r²SCAN on HSE06 geometries run on alpha-quartz SiO2 (P3221), Cu–C defect pair (Cu_i–C_O), charge 0, spin 1/2, about C1 symmetry, nucleus: Cu with 1 C at 1.82 Å and 1 O at 1.94 Å, part of the defect, 1.82 Å from the atom with the most spin finished: Voronoi atomic spin population ρ = 0.153 electrons
LAK on r²SCAN geometries run on amorphous InGaZnO4 of low density (5.24 g/cm³), O atom (bonded to 1 In, 1 Ga and 1 Zn at 1.83 to 2.21 Å), defect-free, quenched sample 8 (remark: such values missed their lab check; a learned potential made the glass) finished: nuclear quadrupole coupling constant C_Q of ¹⁷O = 4.74 MHz
rev-vdW-DF2//r²SCAN+rVV10 run on PH3 on NH2/H-terminated Si(100)-(2×1), one of each per dimer, with the NH2 groups all on one side of the dimer row, intact molecule, surface coverage 0.85 nm^-2 (remark: not checked against measurements) finished: adsorption energy, negative when adsorption is favourable = -0.21 eV
transition-state theory on ωB97M-V//r²SCAN+rVV10 run on amorphous HfO2 with 6.7 OH per nm², reaction [I]* + HfCp(NMe2)3 → NMe2* + [I]Hf(C5H5)(NMe2)2 (HfCp(NMe2)3 = (cyclopentadienyl)tris(dimethylamido)hafnium) at a full inhibitor layer of iodoethane (bound by EtI → C2H5* + I*; 1.7 per nm²), 1.19 nm² cell, gas at 10 Pa (remark: not checked against measurements; from a constrained structure, not a true saddle; one patch of a glass that a learned potential made; with estimated vibrations) finished: base-10 logarithm of the unimolecular rate constant from the adsorbed state in s⁻¹ at 250 °C = -2.4